{"formula": "Li2MnNpO6", "sg": "P1, No. 1", "xc": "r²SCAN+U", "valence band edge splitting ΔEv between spin channels [eV]": 0.49, "opposite-spin CBM relative to the overall CBM [eV]": 0.09}
{"formula": "EuPdSbO6", "sg": "P-31c, No. 163", "xc": "r2SCAN meta-GGA", "valence band edge splitting ΔEv between spin channels [eV]": 0.18, "opposite-spin CBM relative to the overall CBM [eV]": 1.79}
{"formula": "Rb2InNpCl6", "sg": "P21/c, No. 14", "xc": "r²SCAN+U", "valence band edge splitting ΔEv between spin channels [eV]": 0.89, "opposite-spin CBM relative to the overall CBM [eV]": 0.48}
{"formula": "TiICl2", "sg": "P-1", "xc": "r²SCAN+U+rVV10", "valence band edge splitting ΔEv between spin channels [eV]": 0.67, "opposite-spin CBM relative to the overall CBM [eV]": 0.60}
{"formula": "K2CoF6", "sg": "Fm-3m, No. 225", "xc": "r²SCAN+U", "valence band edge splitting ΔEv between spin channels [eV]": 0.43, "opposite-spin CBM relative to the overall CBM [eV]": 0.38}
{"formula": "Fe(BC4N4)2·2H2O", "sg": "I-42d, No. 122", "xc": "r²SCAN+rVV10", "valence band edge splitting ΔEv between spin channels [eV]": 1.57, "opposite-spin CBM relative to the overall CBM [eV]": 1.15}
{"formula": "C12H16Cl2CuN8", "sg": "C2/c, No. 15", "xc": "r²SCAN+rVV10", "valence band edge splitting ΔEv between spin channels [eV]": 0.03, "opposite-spin CBM relative to the overall CBM [eV]": 2.11}
{"formula": "AmB2O4Cl", "sg": "P-1, No. 2", "xc": "r2SCAN meta-GGA", "valence band edge splitting ΔEv between spin channels [eV]": 1.11, "opposite-spin CBM relative to the overall CBM [eV]": 2.52}